DFT results

PET-MAD-S 1.6 (machine-learned potential) predicts that As5Ga6P (R3, no. 146) has a lowest optical phonon at the zone centre (negative if imaginary) of 66.18 cm⁻¹. MACE-MPA-0 (machine-learned potential) gives zirconium cobalt nickel silicide (Zr3Co2NiSi3) (P3m1, no. 156) a lowest optical phonon at the zone centre (negative if imaginary) of 73.57 cm⁻¹. MACE-MPA-0 (machine-learned potential) gives barium hafnium lead oxide (BaHfPb2O6) (P4mm, no. 99) a lowest optical phonon at the zone centre (negative if imaginary) of -75.02 cm⁻¹. PET-OMat-S (machine-learned potential) gives the Ta-W-Ni compound Ta5W4Ni (P4/mmm, no. 123) a lowest optical phonon at the zone centre (negative if imaginary) of 38.71 cm⁻¹. PET-OMat-S (machine-learned potential) gives niobium molybdenum silicide (Nb5MoSi2) (P-4m2, no. 115) a lowest optical phonon at the zone centre (negative if imaginary) of 69.48 cm⁻¹. PBEsol predicts that aluminum tungsten oxide (Al2WO6) (P-31m, no. 162) has a lowest optical phonon at the zone centre (negative if imaginary) of 261.1 cm⁻¹. GFN1-xTB (tight binding) predicts that palladium sulfide (Pd6S) (R-3m, no. 166) has a lowest optical phonon at the zone centre (negative if imaginary) of 39.18 cm⁻¹. PET-OMat-S (machine-learned potential) predicts that niobium molybdenum nitride (Nb2MoN3) (I4/mmm, no. 139) has a lowest optical phonon at the zone centre (negative if imaginary) of -168.2 cm⁻¹. PET-MAD-S 1.6+D3(BJ) (machine-learned potential) predicts that Bi3CuSe7Si (P63, no. 173) has a lowest optical phonon at the zone centre (negative if imaginary) of 22.53 cm⁻¹. MACE-MPA-0 (machine-learned potential) gives ordered Mg0.4Cd0.4Zn0.2Se (R3m, no. 160) a lowest optical phonon at the zone centre (negative if imaginary) of 26.87 cm⁻¹. optB88-vdW gives ordered In0.5Ga0.5As (P3m1, no. 156) a lowest optical phonon at the zone centre (negative if imaginary) of 42.91 cm⁻¹. PBEsol predicts that Li2Se2SiTe2Zn (C2, no. 5) has a lowest optical phonon at the zone centre (negative if imaginary) of 56.84 cm⁻¹. MACE-MPA-0 (machine-learned potential) predicts that tantalum iridium oxide (TaIrO4) (Pmn21, no. 31) has a lowest optical phonon at the zone centre (negative if imaginary) of 41.32 cm⁻¹. PET-OMAD-S (machine-learned potential) gives lead mercury sulfide (PbHg4S5) (P3m1, no. 156) a lowest optical phonon at the zone centre (negative if imaginary) of -25.90 cm⁻¹. r2SCAN gives Eu2InBi5 (I4/mmm) (remark: not the ground state) a lowest optical phonon at the zone centre (negative if imaginary) of 30.01 cm⁻¹. AM05 predicts that the Nb-Ru-Fe-In compound NbRuFeIn (F-43m, no. 216) has a lowest optical phonon at the zone centre (negative if imaginary) of 176.2 cm⁻¹. MACE-MPA-0 (machine-learned potential) predicts that ordered PbS0.5Se0.25Te0.25 (P3m1, no. 156) has a lowest optical phonon at the zone centre (negative if imaginary) of 22.06 cm⁻¹. SevenNet-0 (machine-learned potential) gives Sr2CuPAs (Cmc21) a lowest optical phonon at the zone centre (negative if imaginary) of 46.05 cm⁻¹. r2SCAN predicts that C4H14Br2CoN2O6 (P21/c, no. 14) has a lowest optical phonon at the zone centre (negative if imaginary) of 41.30 cm⁻¹. GAM gives rock-salt thallium chloride (Fm-3m, no. 225) (+2% biaxial strain in the (110) plane) a lowest optical phonon at the zone centre (negative if imaginary) of 50.36 cm⁻¹, a mean electronic relative permittivity of 3.715 and a long-wavelength refractive index (mean over directions) of 1.927. Experiment gives unstrained TlCl (CsCl type, Pm-3m) a refractive index of 2.223 (at 650 nm). Experiment gives unstrained TlCl (Pm-3m) an electronic permittivity of 5.1 (table mostly at 300 K). r²SCAN+D3(BJ) gives C6H8O2 (C2/c) (at 4 GPa) a lowest optical phonon at the zone centre (negative if imaginary) of 63.68 cm⁻¹. MACE-MPA-0 (machine-learned potential) predicts that Ru7Rh2Ni (P3m1) has a lowest optical phonon at the zone centre (negative if imaginary) of 48.05 cm⁻¹. HISS predicts that La2N3OTa (Immm, no. 71) has a lowest optical phonon at the zone centre (negative if imaginary) of -135.0 cm⁻¹. MACE-MPA-0 (machine-learned potential) gives calcium iridium oxide (Ca3IrO6) (Fm-3m, no. 225) a lowest optical phonon at the zone centre (negative if imaginary) of -224.0 cm⁻¹.